Computed values

r²SCAN gives Mg4As2BrCl (space group #10) (remark: doubtful: it includes the strain energy of another functional's geometry) an energy of mixing from Mg2AsBr and Mg2AsCl in the R-3m structure of 2.770 meV/atom.
GGA-PBE gives Al4Ga3Tl (space group #166) a density of states within about 0.4 eV of the Fermi level of 0.419 states/eV per atom.
GGA-PBE predicts that Al2Ru4NbTi (space group #166) (remark: doubtful: it includes the strain energy of another functional's geometry) has a formation energy of -0.68 eV per atom.
GGA-PBEsol predicts that chalcopyrite AlAgS2(110) surface (8.0 Å thick film) has a surface energy of 0.52 J/m².